First-principles data

According to r2SCAN meta-GGA, CoPSe (space group Pca21) has a ΔH_f of -0.47 eV/atom. At the HSE06 hybrid DFT level, neutral v_S (6-fold site) in LiSbS2 (space group R-3) (48-atom cell, from the pure elements) (remark: doubtful: it includes the strain energy of another functional's geometry) shows a formation energy E_f of 1.50 eV. At the r2SCAN meta-GGA level, neutral Ta_Sb in NbTa2Sb (space group P42/mmc) (32-atom cell) shows an average outward displacement of the defect's nearest neighbors of -0.024 angstrom and a greatest distance moved by any host atom of 0.029 angstrom. At the SG4 level, Se_As (site 2 of 4) in Al3Ga2InAs6 (space group R3) (1 in 24) (remark: doubtful) shows a ΔE_sub of 0.15 eV. At the r2SCAN meta-GGA level, Ga_Al in AlMoTa2N2 (space group P4/nmm) (1 in 8) shows a ΔE_sub of 0.45 eV. According to DFT (PBEsol), the (10-10) surface of Sc2Zr3N4 (space group P-3m1) (11.1 Å film) has a specific surface energy of 2.73 J/m^2. At the DFT (PBEsol) level, Pb_Ge in Ge2N2O (space group Cmc21) (1 in 12) (remark: doubtful: it relaxed to a cell whose proportions differ from the given one's by over 8%) shows a calculated largest energy gap near the Fermi level of 2.007 eV and a calculated E_gap (HOMO-LUMO) of 2.007 eV. According to r2SCAN meta-GGA, AuCs3O(10-10) surface (space group P63/mmc) (13.4 Å film) has a VBM depth below vacuum of 2.93 eV. According to r2SCAN meta-GGA, V substituting for Sn in Ba3HfSn2O9 (space group P-3m1) (1 in 6) has an a-axis lattice constant of 5.833 angstrom, a c lattice constant of 7.150 angstrom, a ⟨d⟩ from the doped site to its 6 NNs of 1.984 angstrom and a ΔV_atom/V_atom of -1.427 %. According to r2SCAN meta-GGA, CoTa (space group Cmcm) has a ΔH_f of -0.08 eV/atom. According to DFT (PBEsol), neutral O_i in Sn2CdPb3Te6 (space group Pm) (24-atom cell) has an electronic DOS in a window of about ±0.4 eV centered on the Fermi energy of 0.362 states/eV per atom. At the r2SCAN meta-GGA level, the (010) surface of Ga3Al2As3Sb2 (space group Cm) (6.2 Å film) shows a VBM depth below vacuum of 5.19 eV.